formula & symmetry & case & theory & remark & defect formation energy at mid-gap [eV] \\
\hline
zinc oxide (ZnO) & - & fluorine on the oxygen site, defect formation energy minimized over growth conditions & r2SCAN with HSE06 band edges & further charges may be stable & -0.78 \\
Cu2SiSeS2 & Imm2 & fluorine on the selenium site, defect formation energy minimized over growth conditions & r2SCAN with HSE06 band edges & - & 1.72 \\